First-principles data

1. C14H17N3O4 (P-1, no. 2): r2SCAN+rVV10 mean Bader atomic volume of carbon 9.4 Å3, mean Bader atomic volume of hydrogen 4.7 Å3, mean Bader atomic volume of oxygen 17.2 Å3, mean Bader atomic volume of nitrogen 13.6 Å3
2. GaLaBr (P-3m1, no. 164): r2SCAN+rVV10 cell volume per atom 29.2 Å³ per atom
3. CaPb2O2Cl2 (C2/m): HSE06 calculated smallest valence-to-conduction band separation at the same k-point 3.53 eV, calculated energy gap including spin-orbit interaction 3.32 eV, calculated smallest same-k valence-to-conduction gap with SOC 3.40 eV
4. cesium tellurate (Pnma, no. 62): r²SCAN modulus of rigidity 6.9 GPa, modulus of elasticity in tension 18.6 GPa, Poisson ratio 0.35, density ρ 4.54 g/cm³, bulk modulus B 20.6 GPa, A^U 3.3
5. AlZr2 (Cmcm, no. 63): r²SCAN real part of the dielectric constant at a wavelength of 633 nm -1.2, imaginary permittivity ε″ at 633 nm 24
6. Ta3NpK4O12 (Im-3m, no. 229): r²SCAN magnetic moment 0.10 Bohr magnetons per atom
7. CuBiF6 (R-3, no. 148): r²SCAN elastic stiffness constant C11 37.9 GPa, elastic stiffness constant C12 -9.2 GPa, elastic stiffness constant C13 17.4 GPa, elastic stiffness constant C33 65.5 GPa, elastic stiffness constant C44 38.2 GPa, elastic stiffness constant C14 -17.1 GPa
8. SnPd6Nb (P4/mmm, no. 123): r²SCAN tin 5p occupation number per atom 2.6, centre of gravity of the occupied Sn 5p states with respect to the Fermi energy -4.28 eV
9. SnAu5Ag4 (P4/mmm, no. 123): r²SCAN absorptive part ε2 of the interband dielectric function averaged from 800 to 2500 nm 42
10. NaHg (Cmcm): r²SCAN Hg 5d contribution to N(EF) in states per eV per Hg atom 0.005
11. La2Rh7 (R-3m): r²SCAN La 5d contribution to N(EF) in states per eV per La atom 0.31, La 4f contribution to N(EF) in states per eV per La atom 0.052, Rh 4d contribution to N(EF) in states per eV per Rh atom 0.95
12. ZnCaBa4 (P4/mmm, no. 123): r²SCAN cell volume per atom 51.0 Å³ per atom